DFT results

PBEsol run on Rb3K2AgBi2 (No. 166) finished: elastic constant C44 = 3.11 GPa, highest zone-centre vibration of the computed cell = 163.3 cm⁻¹, Poisson's ratio (Hill average) = 0.302, longitudinal speed of sound in a polycrystal = 2.255 km/s, transverse speed of sound in a polycrystal = 1.200 km/s, elastic Debye temperature = 116.6 K
PET-MAD-S 1.6+D3(BJ) (machine-learned potential) run on Ga3AlBP5 (No. 160) finished: elastic constant C44 = 53.38 GPa, Poisson's ratio (Hill average) = 0.244, Vickers hardness (empirical estimate) = 8.812 GPa, longitudinal speed of sound in a polycrystal = 6.868 km/s, transverse speed of sound in a polycrystal = 3.999 km/s, elastic Debye temperature = 501.3 K